Computed values

With r²SCAN, we obtain for NaCo4S5 (R-3m) a formation enthalpy of -0.54 eV per atom.
With r2SCAN+U, we obtain for Cr2O(PO4) (C2/c) a formation enthalpy of -2.33 eV per atom.
With HSE, we obtain for Ho2(BF4)3F3 (P63/mmc) a formation enthalpy of -3.44 eV per atom.
Calculations on LuMoO4(IO3) (P-1) with r2SCAN+D4 yield a formation enthalpy of -1.99 eV per atom.
Calculations on Sc3Os2Si3 (Cmcm) with r²SCAN yield a formation enthalpy of -0.88 eV per atom.
With r²SCAN, we obtain for Co4Ni3Pt (R-3m) a formation enthalpy of -0.01 eV per atom.
Calculations on Cs2Hg2O3 (Imm2) with r²SCAN yield a formation enthalpy of -0.88 eV per atom.
Calculations on Pd7Pb (P4/mmm) with GGA-PBE yield a formation enthalpy of -0.12 eV per atom.